Computed values

- Sr4MgSe5 [I4/mmm]: PBEsol average electron effective mass 0.39 m_0
- monoclinic InBi [No. 10], P2/m order with 42% unlike pairs: PBEsol density of states N(E) averaged over approximately E_F ± 0.4 eV 0.505 states/eV per atom